Computed values

When ScInN$_2$ (#160) (uniaxial [0001] strain of -0.75%) is calculated with r2SCANh, the calculated band gap E$_g$ is 2.23 eV. We ran PET-MAD-S 1.6 (machine-learned potential) on SiGe (#186) (under biaxial strain of +1% in the (10-10) plane) and found that its lowest zone-center optical phonon frequency (negative if imaginary) is 65.09 1/cm. We ran HSE06+D3(BJ) on GaBr$_2$Cl (#1) and found that its calculated E$_g$^dir is 4.212 eV. When LiCaP (P4/nmm) is calculated with r2SCAN0, the calculated E$_g$^dir is 2.770 eV. When lithium aluminum selenide (#164) is calculated with GGA-PBEsol, the elastic Debye temperature θ$_D$ is 349.6 K. When SrLaZn$_3$In (#156) is calculated with HSE, the lowest zone-center optical phonon frequency (negative if imaginary) is 71.62 1/cm. We ran GGA-PBEsol on CuPdAg$_4$ (#47) and found that its polycrystalline shear modulus in the Voigt-Reuss-Hill approximation is 38.35 GPa, its E$_{Hill}$ is 105.3 GPa, its isotropic Poisson ratio (VRH) is 0.373, its v$_L$ (polycrystal) is 4.184 km s⁻¹, its S-wave velocity of the polycrystalline material is 1.885 km s⁻¹ and its elastic Debye temperature θ$_D$ is 254.2 K. When Ag$_4$TiTe$_4$ (#121) is calculated with PET-OMAD-S+D3(BJ) (machine-learned potential) (remark: without LO-TO splitting), the ω$_{max}$(Γ) is 252 1/cm. We ran r²SCAN on Ta2Ni4Al3Ga3 (I4/mmm) (remark: without LO-TO splitting) and found that its ω$_{max}$(Γ) is 336 1/cm. When VMoIrCu (#47) is calculated with HSEsol, the calculated band gap E$_g$ is 0.00 eV. When Ni$_3$AgAu$_2$In$_6$ (#148) ((0001) plane strained biaxially by +4.5%, remaining dimensions unchanged) is calculated with vdW-DF3-opt1, the calculated band gap E$_g$ is 0.00 eV. We ran revTPSS on SrLaZn$_2$Sb$_2$ (#164) and found that its average volume per atom is 26.3 Å3/atom. When BaSrCa$_2$Si$_2$ (#31) is calculated with GGA-PBEsol, the average volume per atom is 30.5 Å3/atom. When RhRu$_3$ (#194) is calculated with GGA-PBEsol, the average volume per atom is 13.3 Å3/atom. When vanadium diselenide (#160) is calculated with r²SCAN, the largest on-site spin moment is 1.076 Bohr magnetons. When MoPdSe$_4$ (#14) is calculated with GGA-PBEsol, the S-wave velocity of the polycrystalline material is 2.717 km s⁻¹ and the elastic Debye temperature θ$_D$ is 338.5 K. We ran HSE on TaSi$_4$GeC$_4$ (#8) and found that its density of states N(E) averaged over approximately E$_F$ ± 0.2 eV is 0.193 states/eV per atom. We ran DD-r2SCANH on Al2BP3 (Imm2) (+1.5% biaxial strain in the (001) plane) and found that its calculated band gap E$_g$ is 1.63 eV. When In2Al3P2As3 (R3m) is calculated with rSCAN, the average volume per atom is 23.9 Å3/atom. We ran PBEsol+DMFT on TiNbZn$_2$ (#123) and found that its calculated band gap E$_g$ is 0.00 eV. When Pb$_4$CdTeSe$_4$ (#87) is calculated with M05, the calculated band gap E$_g$ is 1.40 eV. We ran GAM on Hg4SSe2Te (P-4m2) and found that its lowest zone-center optical phonon frequency (negative if imaginary) is 11.87 1/cm. When Hf$_2$TiCoV$_4$Ge$_4$ (#38) (at a pressure of 5 GPa) is calculated with r²SCAN (remark: without LO-TO splitting), the ω$_{max}$(Γ) is 347 1/cm. When Sc$_2$HfRh$_2$ (#164) is calculated with HSE (remark: without LO-TO splitting), the ω$_{max}$(Γ) is 250 1/cm. We ran GGA-PBEsol on osmium monoboride (#109) and found that its resistivity–mean free path product in the basal plane is 9.280 10⁻¹⁶ Ω m² and its ρ × λ parallel to the c axis is 8.452 10⁻¹⁶ Ω m². When CuAlF$_6$ (#148) is calculated with SevenNet-0 (machine-learned potential), the c$_{44}$ is 43.59 GPa, the isotropic Poisson ratio (VRH) is 0.100, the v$_L$ (polycrystal) is 4.815 km s⁻¹, the S-wave velocity of the polycrystalline material is 3.211 km s⁻¹ and the elastic Debye temperature θ$_D$ is 452.0 K. When Li$_2$HgPbO$_4$ (#121) is calculated with r2SCANh, the calculated E$_g$^dir is 1.493 eV. When NbAs (I41md) is calculated with PBEsol+DMFT, the maximum long-time d-shell magnetic moment in the paramagnetic phase is 0.026 Bohr magnetons, the max. instantaneous d moment is 1.732 Bohr magnetons and the quasiparticle mass enhancement 1/Z is 1.095. We ran GGA-PBEsol on hafnium monosilicide (#63) and found that its room-temperature resistivity is 11.2 μΩ cm. When TaNbCo$_3$Cu (#160) is calculated with SevenNet-l3i5 (machine-learned potential), the enthalpy of formation is -0.13 eV per atom. When Zr$_2$TiHfO$_8$ (#44) is calculated with GGA-PBEsol, the K$_0$ is 217 GPa. When Ti$_6$In$_2$ON (#225) is calculated with HSEsol, the largest on-site spin moment is 0.766 Bohr magnetons.